| crystal | system | functional | remark | result |
|---|---|---|---|---|
| a 2-atom Re cluster on 4H-SiC(0001), with one H on each top Si atom | lowest form found, including any reaction with the surface | r²SCAN+rVV10 | it reacts with the surface, and a lower structure may well be missing | shortest Re-Re distance within the cluster 2.18 Å; shortest distance to a surface H atom 1.66 Å; net Bader charge on the cluster 0.10 e; net Hirshfeld spin moment on the cluster 0.0 μB; adhesion energy against the free cluster frozen in this shape (positive if bound) 5.49 eV |
| Re4 adsorbed on clean wurtzite ZnO(10-10) | lowest flat-lying form | r²SCAN+rVV10 | - | shortest Re-Re distance within the cluster 2.20 Å; shortest distance to a surface O atom 2.00 Å; net Bader charge on the cluster 1.40 e; net Hirshfeld spin moment on the cluster 0.0 μB; adhesion energy against the free cluster frozen in this shape (positive if bound) 7.69 eV |